| crystal | space group | system | method | result |
|---|---|---|---|---|
| GaAl5As3Sb3 | Pm | neutral Sb-on-Ga antisite, 48-atom cell | HSE06 | avg. 1NN radial relaxation around the defect (+ outward, − inward) 0.258 Å; maximum host-atom displacement Δr_max 0.413 Å |
| VW3S7Te | P1 | tantalum substitutional on tungsten (next to 6 S), 1 of 6 replaced | HSEsol | D(E) averaged from about 0.4 eV below to about 0.4 eV above E_F 0.258 states/eV per atom |